Simulation summary

amorphous InGaZnO4 (cooled at 270 K/ps), O atom (bonded to 1 In, 1 Ga and 2 Zn at 1.89 to 2.35 Å), defect-free, quenched sample 2 / r2SCAN with semicore states (remark: such values missed their lab check; a learned potential made the glass) / oxygen-17 quadrupolar coupling C_Q 3.58 MHz
amorphous In-Ga-Zn-O (In:Ga:Zn = 3:1:2), O atom (bonded to 4 In; 3.61 Å from the defect) at interstitial H (charge -1; as a hydroxyl; nearest metals In at 2.4 Å, In at 2.5 Å, Ga at 2.6 Å, Zn at 2.7 Å and Zn at 2.8 Å) / HSE06 on r2SCAN geometries (remark: such values missed their lab check; a learned potential made the glass; metals trap two of the electrons, and in HSE06 such forms are almost never as stable as charge +1) / oxygen-17 quadrupolar coupling C_Q -0.97 MHz